Crystal & Space group & Case & Functional & Remark & Result \\
\hline
gaseous Sb(OH)(OiPr)2 & - & name: hydroxodiisopropoxoantimony & ωB97X-D3(BJ) & - & ZPVE 5.741 eV \\
cubic Y2O3 & Ia-3 & Si on Y's site, on the Y site with 6 O neighbours at a mean 2.28 Å, net spin 0 μB at charge +1 and 1 μB at charge 0 & HSE06 & one charge is never the lowest (negative U); the carrier changes its orbital on the way; from an extrapolated curve; such barriers missed their lab check, and real ones can be far lower & classical thermal barrier for electron capture from the 1D configuration-coordinate model, starting charge state +1 0.03 eV \\
SiMe3Cl adsorbed on hydroxylated α-Al2O3(1-102), with 4.1 terminal OH and 4.1 bridging OH per nm² & - & coverage 0.82 per nm², reacted: split into SiC3H9 (on O) and Cl (on Al), 1 Si-Cl bond opened & HSE06-D3//r2SCAN+rVV10 & not checked against measurements; other products may be lower & reactive chemisorption energy, gas-phase reference (negative = exothermic) -1.94 eV \\
clean GaAs (110) & - & reaction Sb(CH3)3(g) → Sb(CH3)2* + CH3* (dissociative adsorption; Sb(CH3)2 goes to the As atom and CH3 to the Ga atom) at two bonded surface atoms (bare Ga and bare As), 1.35 nm² surface cell & transition-state theory on RPBE//r2SCAN+rVV10 & r2SCAN+rVV10 missed its lab check on barriers; a higher saddle may lie on the way & log10 of the rate in s⁻¹ per unoccupied site for gas-phase reactant at 1 Torr crossing the barrier at 400 °C -12.0; log10 of the rate in s⁻¹ per unoccupied site for gas-phase reactant at 1 Torr crossing the barrier at 550 °C -9.7; log10 of the rate in s⁻¹ per unoccupied site for gas-phase reactant at 1 Torr crossing the barrier at 700 °C -8.0 \\
Ni(CH3CH(CH2)CH3)(tmeda)Cl adsorbed on Al-terminated Ni2Al3(10-11) & - & tmeda: tetramethylethylenediamine & rev-vdW-DF2 & some starts fell apart, so it may be short-lived & net Bader charge of the adsorbate -0.93 e; work function change upon adsorption at one adsorbate per 1.93 nm² -1.29 eV; highest harmonic vibrational frequency of the adsorbate 3055 1/cm \\
polar orthorhombic ZrO₂ (space group 29) with cation-site Sr at 6.25% and compensating O vacancies on 3.12% of the O sublattice & - & in-plane lattice fixed to the polar phase's (001) plane at 0% biaxial strain, most stable orientation of this phase, one Zr₃₀Sr₂O₆₂ special quasirandom structure & LDA & not checked against measurements & energy relative to the polar o-phase (Pca2_1) film 0.0 meV per formula unit \\
CH₂OH* → CH₂* + OH* on the Mo/Si-terminated tetragonal MoSi₂(110) surface & - & - & harmonic transition-state theory on rev-vdW-DF2 & this method missed its lab check on barriers & log10 of the forward rate constant in s⁻¹ at 200 °C 9.4; log10 of the forward rate constant in s⁻¹ at 300 °C 10.1; log10 of the forward rate constant in s⁻¹ at 400 °C 10.6; common logarithm of the rate constant of the back reaction in s⁻¹ per site, at 300 °C and unit coverages -1.9 \\
C₂H₅ adsorbed on CH₂CHCH₂-precovered Ru(0001) with 2.9 CH₂CHCH₂ per nm² & - & surface cell area 1.02 nm² & rev-vdW-DF2 & - & net Bader charge of the adsorbate -0.30 e; Δφ on adsorption -0.13 eV; highest harmonic vibrational frequency of the adsorbate 2989 1/cm \\
2H-AlN & - & pair made of an interstitial H atom and Al-site Ca, charge +1, spin 1/2, about C1 symmetry, nucleus: N with 3 Al at 1.90 to 1.94 Å and 1 Ca at 2.24 Å, with the most spin & r2SCAN on HSE06 geometries & in a test radical the isotropic part was over 25% off the all-electron value & isotropic ¹⁴N hfcc 42.1 MHz; ¹⁴N anisotropic hyperfine constant b (A∥ = a + 2b) 33.7 MHz \\
In-Ga-O in the amorphous phase (In:Ga at. ratio 1:2) & - & 13 O atoms (those within 4 Å of the defect) at interstitial H (charge -1; as H on metal; nearest metals Ga at 1.6 Å, In at 2.5 Å, Ga at 2.7 Å, Ga at 2.8 Å and In at 3.5 Å) & r2SCAN & not checked against measurements; a learned potential made the glass; usually not the lowest form at this charge; includes a lasting rearrangement of the glass; without the cell's charged background, about 0.2 eV higher per unit of positive charge & average defect-induced change in the initial-state O 1s binding energy of the same atoms -0.01 eV \\
amorphous phase of In-Ga-Zn-O with 1:4:1 cation stoichiometry & - & O atom (bonded to 3 Ga and 1 Zn; 2.39 Å from the defect) at an O vacancy holding two H (charge +2; as one H on metal and a hydroxyl; the missing O was bonded to 1 In, 1 Ga and 2 Zn; nearest metals Zn at 1.9 Å, Zn at 2.0 Å, Ga at 2.2 Å, In at 2.4 Å and Ga at 3.5 Å) & r2SCAN & such values missed their lab check; a learned potential made the glass; the structure isn't a minimum in HSE06 & ¹⁷O C_Q -1.38 MHz; quadrupolar asymmetry parameter ηQ 0.84 \\
non-crystalline SiO₂ carrying 4.1 fluorine atoms per nm² of surface & - & C atom (bonded to 2 H, C and P) of intact adsorbed BuPO3H2, areal coverage of 0.69 per square nanometer & PBEsol ΔSCF on r2SCAN+rVV10 geometries & not checked against measurements; one small patch, and a learned potential made the glass; the surface is metastable, as it has a lower form & core-level C 1s binding-energy shift (relative to C bonded to 2 H, C and P in gaseous BuPO3H2) 0.83 eV \\
the reaction C6H6* + O* → cyclo[CCHCHCHCHCH]* + OH* on Rh(100) & - & - & r2SCAN+rVV10//rev-vdW-DF2 & not checked against measurements & ΔrE for separately adsorbed species 0.90 eV \\
amorphous WO3 & - & reaction W-O + H2S → W-SH + H-O of one molecule with one W-O bond, at one 2.02 Å bond picked as typical, with the attacked W bonded to 5 O, and the leaving O to 2 W at an angle of 170° to the bond, in the product & r2SCAN+rVV10 & a learned potential made the glass; other bonds change too; its cells are open ones, with large voids; the attacked bond doesn't fully break & atoms-in-molecules (AIM) charge on the W undergoing attack 2.81 e; Bader charge of the leaving oxygen -1.19 e; net Bader charge on the reacting molecule's S -0.28 e; QTAIM charge of the transferred H atom 0.65 e \\
gaseous IrOBr4 & - & name: tetrabromooxoiridium & binary-encounter-Bethe (BEB) theory on G0W0 levels//ωB97X-D3(BJ) & not checked against measurements & total electron-impact ionization cross section at 10 eV 0.0364 Å²; total electron-impact ionization cross section at 12 eV 1.51 Å²; total electron-impact ionization cross section at 15 eV 5.06 Å²; total electron-impact ionization cross section at 20 eV 10.9 Å²; total electron-impact ionization cross section at 30 eV 18.1 Å²; total electron-impact ionization cross section at 50 eV 23.3 Å² \\
Mn6/Pt(111) & - & unreacted adsorbed state & r2SCAN+rVV10 & this method missed its lab check & E_upright/heaped − E_flat 1.80 eV \\
wurtzite-structured ZnO(0001) thin film with titanium (0001) top and bottom electrodes shorted together & - & 8-cation-plane film, A3 (hcp) Ti strained to the film's in-plane lattice, single domain & PBEsol with a finer k-mesh on r2SCAN+rVV10 geometries & the same calculation in r2SCAN+rVV10 missed its lab check; an electrode reconstructed; an interface reacted; carriers spilled into the film in r2SCAN+rVV10, so barriers and fields reflect a pinned band edge, not the interface; includes any change in the interface's bonding & ΔΦB for electrons (P away from electrode − P toward electrode) -0.42 eV \\
beta-Ga₂O₃ & C2/m, no. 12 & pair made of Ga-site Li and Ga-site Fe, charge -1, spin 2, on the Ga site with 4 O at a mean 1.84 Å and the Ga site with 6 O at a mean 2.00 Å, about C1 symmetry, nucleus: O with 1 Fe at 1.70 Å, 1 Ga at 2.03 Å and 1 Li at 2.09 Å, 1.7 Å from the atom with the most spin & PBEsol on HSE06 geometries & - & ¹⁷O hyperfine coupling (Axx + Ayy + Azz)/3 -4.95 MHz; ¹⁷O dipolar hyperfine coupling T (A∥ = a_iso + 2T) 9.18 MHz; e²qQ/h for ¹⁷O -4.26 MHz; atomic spin population (Voronoi partitioning) 0.301 electrons \\
unsupported 6-cation-layer Hf₀.₅Zr₀.₅O₂ (1̄11) slab cleaved from the monoclinic P21/c phase & - & Hf/Zr alternating plane by plane, clean surfaces, 1 substitutional Ca at Hf sites with 1 O vacancy in a 44 Å² lateral cell, dopants in the surface cation layer & PBEsol on r2SCAN+rVV10 geometries & the same calculation in r2SCAN+rVV10 missed its lab check & E_seg(Ca) vs. slab center, negative means segregation is favored -2.022 eV per Ca \\
V_As+H near the interface of Al₂O₃ and Ga-terminated GaAs(001) & - & d = 1.7 Å into GaAs, measured from interface 1 (Al₂O₃ on the upper, cation-terminated (001) face of GaAs) & HSE06 & one site in one model; includes a wider rearrangement of the stack; the passivant doesn't stay bonded at the defect; its depth differs with its charge; not checked against measurements & binding energy of H relative to an interstitial H 8.1 Å into the GaAs, EF at the VBM of GaAs (positive = bound) 1.43 eV; E_bind(H) w.r.t. H_i 8.1 Å into GaAs, positive if bound, EF = E_midgap of GaAs 1.97 eV; E_bind(H) w.r.t. H_i 8.1 Å into GaAs, positive if bound, EF at CBM(GaAs) 1.65 eV \\
Si dangling bond (backed by three O) with Sb in place of the Si near the interface of SiO2 on Si(110) & - & 4.3 Å into the a-SiO₂ from interface 2 & HSE06 & one site in one model; not checked against measurements & passivation reaction energy (negative if exothermic) exchanging atoms with rhombohedral Sb and Si (Fermi level at mid-gap of Si) 1.93 eV \\
Ga-Zn-O in the amorphous phase (Ga:Zn at. ratio 1:2) & - & O atom (neighbours Ga at 1.82 Å (which has 4 O), Ga at 1.82 Å (4 O), Zn at 1.93 Å (4 O)), melt-quench model no. 6, without defects, 1 eV smearing, energy calibration from the experimental ZnO peak position & r2SCAN with half a core hole & not checked against measurements; a learned potential made the glass & O K-edge XAS peak cross-section (1st of 3 peaks) 1.11 Mb; absolute height of the 2nd of 3 peaks in the oxygen K-edge absorption spectrum 1.13 Mb; O K-edge NEXAFS cross section at the 3rd of 3 maxima 0.65 Mb \\
ordered Hf₀.₅Zr₀.₅O₂ & Cmmm, no. 65 & Zr-site Sr & DD-RSH-CAM & - & r_min(Sr–O), charge state q = +2 2.26 Å; off-center displacement of Sr (charge state +2) 0.45 Å; r_min(Sr–O), charge state q = +1 2.22 Å; off-center displacement of Sr (charge state +1) 0.46 Å; r_min(Sr–O), charge state q = -1 2.31 Å; off-center displacement of Sr (charge state -1) 0.11 Å \\
amorphous phase of In-Ga-Zn-O with 1:3:2 cation stoichiometry & - & In atom (bonded to 6 O at 2.10 to 2.38 Å), pristine, quenched model 8 & r2SCAN with semicore states & such values missed their lab check, which had only other elements; a learned potential made the glass & ¹¹⁵In quadrupolar coupling constant C_Q -163 MHz \\